DFT results

We ran r2SCAN+U on NiInTeO6 (P42nm) and found that its Pugh's ductility index (B/G) is 3.73, its longitudinal elastic wave velocity (v_l) is 5.89 km/s, its S-wave velocity V_S is 2.62 km/s, its mean acoustic wave velocity is 2.95 km/s, its T_Debye is 391 K and its theoretical minimum κ_L is 1.2 W m⁻¹ K⁻¹. When La4N3S (R-3m) is calculated with r2SCAN, the volume is 20 A^3/atom. When La2Rh2Ge (C2/c) is calculated with r2SCAN, the average QTAIM atomic volume of La is 21.9 Å^3, the average QTAIM atomic volume of Rh is 22.0 Å^3 and the average QTAIM atomic volume of Ge is 21.5 Å^3. We ran r2SCAN on Pt3Au (Pm-3m) and found that its mean net atomic charge of Pt from Bader analysis is -0.02 e and its mean net atomic charge of Au from Bader analysis is 0.07 e.